crystal & space group & case & method & r2SCAN+U rms vibrational amplitude of Ni per Cartesian direction at 0 K [angstrom] & r2SCAN+U rms vibrational amplitude of Ni per Cartesian direction at 298 K [angstrom] \\
\hline
Na4NiO3 & Cc & element: Ni & harmonic phonons (r²SCAN+U, with PBEsol+U's Born charges) & 0.0471 & 0.103 \\